Simulation summary

We ran DFT-r2SCAN on In2S2Te (space group I41md) (remark: without LO-TO splitting) and found that its maximum zone-center phonon frequency (no LO-TO splitting) is 343 cm⁻¹.
When TaWAu8 (space group Cmmm) is calculated with DFT-PBEsol (remark: without LO-TO splitting), the maximum zone-center phonon frequency (no LO-TO splitting) is 172 cm⁻¹.
When Mn2CoGa (space group P4mm) is calculated with DFT-HSE06 (remark: doubtful: it relaxed to a cell whose proportions differ from the given one's by over 8%), the wavenumber of the lowest-lying optical phonon at the Brillouin zone centre (negative if imaginary) is 131.5 cm⁻¹.
When Cd3HgS2Se2 (space group R3m) is calculated with HISS (remark: without LO-TO splitting), the maximum zone-center phonon frequency (no LO-TO splitting) is 295 cm⁻¹.
We ran r2SCAN+SOC on Ag7Sn (space group Fm-3m) and found that its density of states within about 0.2 eV of the Fermi energy is 0.240 states/eV per atom.
We ran DFT-r2SCAN on Zn2Ge2P3Sb (space group C2) (remark: without LO-TO splitting) and found that its maximum zone-center phonon frequency (no LO-TO splitting) is 371 cm⁻¹.
When ZrSiN2O (space group Cc) is calculated with DFT (LDA), the theoretical band gap is 3.43 eV.
We ran HSE06+BSE on SrPbF6 (space group R-3) (+4.5% shear strain between [1-100] and [11-20]) and found that its Eb^exc of the direct-exciton ground state is 3.311 eV, its spectral position of the lowest-energy bright exciton is 3.416 eV and its refractive index at 589 nm including excitonic effects is 1.529.
We ran DFT-HSE06 on NbS (space group P-6m2) (-1% biaxial strain in the (10-10) plane) and found that its theoretical band gap is 0.00 eV.
We ran MVS on CaCuF4 (space group P21/c) and found that its max. atomic spin moment ms is 0.785 μB.
We ran B3PW91 on InAlPSb (space group Pmm2) (at 0.5 GPa) and found that its theoretical band gap is 1.27 eV.
We ran SevenNet-l3i5 (machine-learned potential) on rutile-type RuO2 (+3% biaxial strain in the (110) plane, other dimensions held) (remark: without LO-TO splitting) and found that its maximum zone-center phonon frequency (no LO-TO splitting) is 533 cm⁻¹. When unstrained RuO2 (rutile, P42/mnm) is measured, the highest zone-centre phonon is 716 cm⁻¹ (single crystal, B2g, highest of Raman-active modes only, Raman scattering).
We ran DFT-PBEsol on Nb8NiRu3 (space group C2/m) (remark: doubtful: it relaxed to a cell whose proportions differ from the given one's by over 8%) and found that its formation enthalpy is -0.10 eV atom⁻¹.
When Mg2La2Sb2N (space group I4/mmm) is calculated with DFT-HSE06, the elastic constant C33 is 138.3 GPa, the elastic constant C44 is 29.01 GPa, the Hill-averaged Poisson ratio is 0.232, the speed of sound (longitudinal, polycrystalline) is 4.556 km s⁻¹, the polycrystalline transverse sound velocity is 2.691 km s⁻¹ and the Debye characteristic temperature from elastic data is 308.0 K.
We ran DFT-r2SCAN on WMnFeAl (space group F-43m) (-1% biaxial strain in the (001) plane) (remark: without LO-TO splitting) and found that its maximum zone-center phonon frequency (no LO-TO splitting) is 375 cm⁻¹.
We ran DFT-PBEsol on VTiCN (space group P2/m) and found that its Debye characteristic temperature from elastic data is 983.5 K.